Simulation summary

Crystal & Symmetry & Method & Result \\
\hline
rhombohedral ordered Zr₀.₇₅Ti₀.₂₅Sb & R3, No. 146 & DFT-r2SCAN & nearest neighbours (Ti–Sb) 2.86 Å; nearest neighbours (Zr–Sb) 2.93 Å \\
tetragonal Bi₄AuPt₃Ba₂ & P4̄m2, No. 115 & r2SCAN+rVV10 & nearest neighbours (Pt–Bi) 2.73 Å; nearest neighbours (Au–Bi) 2.84 Å; nearest neighbours (Ba–Pt) 3.59 Å \\
monoclinic C₁₆H₈O₈Th & C2/c, No. 15 & r2SCAN+rVV10 & nearest neighbours (H–C) 1.08 Å; nearest neighbours (C–O) 1.26 Å; nearest neighbours (C–C) 1.38 Å; nearest neighbours (Th–O) 2.37 Å \\
tetragonal PtRuW₂ & P4/mmm, No. 123 & DFT-r2SCAN & nearest neighbours (Ru–Pt) 2.76 Å; nearest neighbours (W–W) 2.76 Å \\
Fr4Ag3Cl10 & I4/mmm & r2SCAN+rVV10 & nearest neighbours (Ag–Cl) 2.56 Å; nearest neighbours (Fr–Cl) 3.53 Å \\
hexagonal Cu₂Y & P6/mmm, No. 191 & DFT-r2SCAN & nearest neighbours (Cu–Cu) 2.42 Å; nearest neighbours (Y–Cu) 3.01 Å \\
tetragonal TaK₂RbTe₄ & I4̄2m, No. 121 & r2SCAN+rVV10 & nearest neighbours (Ta–Te) 2.63 Å; nearest neighbours (K–Te) 3.45 Å; nearest neighbours (Rb–Te) 3.58 Å \\
monoclinic CoNbB & P2₁/m, No. 11 & DFT-r2SCAN & nearest neighbours (Co–B) 2.09 Å; nearest neighbours (Nb–B) 2.41 Å \\
Na4LiBi5 & P4/mmm & r2SCAN+rVV10 & nearest neighbours (Li–Bi) 3.17 Å; nearest neighbours (Bi–Bi) 3.37 Å; nearest neighbours (Na–Na) 3.37 Å \\
monoclinic Mn₂Ag₂GeS₆ & C2/m, No. 12 & DFT-r2SCAN & nearest neighbours (Mn–S) 2.37 Å; nearest neighbours (Ge–S) 2.38 Å; nearest neighbours (Ag–S) 2.46 Å \\
triclinic C₁₇H₁₇BrClNO₃ & P1̄, No. 2 & r2SCAN+rVV10 & nearest neighbours (H–O) 0.97 Å; nearest neighbours (H–N) 1.01 Å; nearest neighbours (C–H) 1.08 Å; nearest neighbours (C–O) 1.21 Å; nearest neighbours (C–C) 1.38 Å; nearest neighbours (C–N) 1.38 Å \\
rhombohedral Al₂ZnAu₄Ag & R3̄m, No. 166 & DFT-r2SCAN & nearest neighbours (Au–Zn) 2.63 Å; nearest neighbours (Au–Al) 2.69 Å; nearest neighbours (Ag–Au) 2.81 Å \\
trigonal ZrHfCS & P3̄m1, No. 164 & DFT-r2SCAN & nearest neighbours (Hf–C) 2.30 Å; nearest neighbours (Zr–C) 2.31 Å; nearest neighbours (Hf–S) 2.65 Å \\
tetragonal TiCeNaO₄ & P4/nmm, No. 129 & r2SCAN+U & nearest neighbours (Ti–O) 1.75 Å; nearest neighbours (Na–O) 2.28 Å; nearest neighbours (Ce–O) 2.34 Å \\
monoclinic MnBaK₂Br₆ & P2₁/c, No. 14 & r2SCAN+U+rVV10 & nearest neighbours (Mn–Br) 2.69 Å; nearest neighbours (Ba–Br) 3.17 Å; nearest neighbours (K–Br) 3.25 Å \\
rhombohedral Ga₂Zn₂Pd₂Mg & R3̄m, No. 166 & DFT-r2SCAN & nearest neighbours (Pd–Ga) 2.50 Å; nearest neighbours (Pd–Zn) 2.55 Å; nearest neighbours (Mg–Zn) 2.75 Å \\
cubic perovskite BaRuO3 & Pm-3m & DFT-r2SCAN & nearest neighbours (Ru–O) 2.01 Å; nearest neighbours (Ba–O) 2.84 Å \\
orthorhombic In₂Au₃Si & Cmcm, No. 63 & DFT-r2SCAN & nearest neighbours (Au–Si) 2.58 Å; nearest neighbours (Au–In) 2.86 Å \\
orthorhombic InYSr₂S₅ & Cmc2₁, No. 36 & DFT-r2SCAN & nearest neighbours (In–S) 2.40 Å; nearest neighbours (Y–S) 2.68 Å; nearest neighbours (Sr–S) 2.98 Å \\
Cs3PmNb2O8 & P-3m1 & DFT-r2SCAN & nearest neighbours (Nb–O) 1.79 Å; nearest neighbours (Pm–O) 2.36 Å; nearest neighbours (Cs–O) 2.84 Å \\
tetragonal NiMg₂Sc₂ & I4/mmm, No. 139 & DFT-r2SCAN & nearest neighbours (Sc–Ni) 2.72 Å; nearest neighbours (Mg–Mg) 3.11 Å \\
monoclinic Al₂Ag₅F₁₂ & C2/m, No. 12 & DFT-r2SCAN & nearest neighbours (Al–F) 1.75 Å; nearest neighbours (Ag–F) 2.13 Å \\
orthorhombic Y₃CO₂ & Immm, No. 71 & DFT-r2SCAN & nearest neighbours (Y–C) 2.43 Å; nearest neighbours (Y–O) 2.44 Å \\
orthorhombic Pt₃V₁₂As & Pmmm, No. 47 & DFT-r2SCAN & nearest neighbours (V–V) 2.32 Å; nearest neighbours (V–As) 2.62 Å; nearest neighbours (V–Pt) 2.64 Å \\
Sr2Rh5B2 & R-3m & DFT-r2SCAN & nearest neighbours (Rh–B) 2.09 Å; nearest neighbours (Rh–Rh) 2.72 Å; nearest neighbours (Sr–Sr) 3.10 Å \\
orthorhombic Sn₂Au₃Ge & Cmc2₁, No. 36 & DFT-r2SCAN & nearest neighbours (Au–Ge) 2.52 Å; nearest neighbours (Au–Sn) 2.74 Å \\
LaZnGa2 & Pnma & DFT-r2SCAN & nearest neighbours (Ga–Ga) 2.45 Å; nearest neighbours (Zn–Ga) 2.56 Å; nearest neighbours (La–Ga) 3.14 Å \\
Sr3Mg2Sb4 & C2/m & r2SCAN+rVV10 & nearest neighbours (Sb–Sb) 2.85 Å; nearest neighbours (Mg–Sb) 2.86 Å; nearest neighbours (Sr–Sb) 3.34 Å \\
KVO2(SeO4)·H2O & P21/c & DFT-r2SCAN & nearest neighbours (H–O) 0.97 Å; nearest neighbours (Se–O) 1.62 Å; nearest neighbours (V–O) 1.62 Å; nearest neighbours (K–O) 2.75 Å \\
monoclinic AuLaS₂ & C2/m, No. 12 & r2SCAN+rVV10 & nearest neighbours (Au–S) 2.29 Å; nearest neighbours (La–S) 2.89 Å \\
ScAsO4 & Cmcm & DFT-r2SCAN & nearest neighbours (As–O) 1.66 Å; nearest neighbours (Sc–O) 2.03 Å \\
monoclinic Ga₂ZnTeO₆ & C2/c, No. 15 & DFT-r2SCAN & nearest neighbours (Ga–O) 1.82 Å; nearest neighbours (Te–O) 1.98 Å; nearest neighbours (Zn–O) 2.01 Å \\